DFT results

Within r2SCAN+rVV10, KVBr6 in R-3 is found to have a static dielectric constant ε0 of 30.